Simulation summary

crystal; space group; functional; remark; formation energy [eV per atom]; experiment
Rh2In2Sn; P-3m1; BLYP; -; -0.3; -
AlAu2In; P4/mmm; DFT (r2SCAN); -; -0.2; -
Nb8Te3S; I4mm; r²SCAN+rVV10+SOC; -; -0.5; -
InSc5N6; Pmmm; DFT (LDA); doubtful: it includes the strain energy of another functional's geometry; -1.9; -
V2Nb2CN3; Amm2; DFT (r2SCAN); -; -1.0; -
ZnAg2GeS4; I-42m; hybrid DFT (HSE06); -; -0.5; ZnAg2GeS4 (phase not stated): formation enthalpy = -449.2 kJ/mol (298.15 K, from equilibrium with GeS, GeS2 and ZnS, extrapolated from about 500 K, EMF of galvanic cells)
GaCuPdBa; R3m; DFT (r2SCAN); -; -0.5; -
Mo3Ti3Ge2Si; P-62m; DFT (LDA); -; -0.6; -
TiK2H6; P-62m; DFT (r2SCAN); -; -0.3; -
SnTiBa2O6; Fm-3m; DFT (r2SCAN); -; -2.9; -
CeNaSe2; R-3m; hybrid DFT (HSE06); -; -2.1; -
MgTiCu4In2; P4/mmm; AM05; -; -0.1; -
HgTlAs3O6; R3; MACE-MPA-0 (machine-learned potential); -; -1.1; -
PdTi2N; R-3m; TM; -; -1.2; -
FeAgI4; I-4; DFT-PBEsol; not the ground state; -0.4; -
SnAlRe; P4/nmm; DFT-PBEsol; -; 0.0; -
Ag4Cl3Br; I-42m; DFT (LDA); doubtful: it includes the strain energy of another functional's geometry; -0.4; -
In5P2Sb3; I-4m2; DFT-PBEsol; -; -0.1; -
Ga3Sc6CdMg2; Cmmm; DFT (LDA); doubtful: it includes the strain energy of another functional's geometry; -0.4; -
Cd2YSbO6; R3; r²SCAN+D3(BJ); -; -2.1; -
InVHfN; P-3m1; r²SCAN+D3(BJ)-ATM; -; -0.9; -
K4CsClI4; Immm; DFT (r2SCAN); -; -1.9; -
NaGeN; P63mc; revTPSS; -; -0.2; -
InAgPdPt; Pmmm; vdW-DF2; -; -0.3; -
Mg3GeN; Pm-3m; r²SCAN+SOC; -; -0.5; -
MoMgO4; I41/amd; r²SCAN+rVV10; -; -2.4; MoMgO4 (C2/m): formation enthalpy = -329.9 kcal/mol, or -2.384 eV/atom (298 K)
CsGaF4; P4/mmm; DFT-PBEsol; -; -2.7; -
PdMn2Ti3; P4/mmm; r²SCAN-L; -; -0.4; -
MnTiTe4; P-3m1; rVV10; -; -0.4; -
Ge2SSeTe2; P3m1; r²SCAN+rVV10; -; 0.0; -
GaSc2P; Cmcm; rVV10; doubtful: it includes the strain energy of another functional's geometry; -1.0; -
HfGe3S2Se6; Pm; optB88-vdW; -; -0.5; -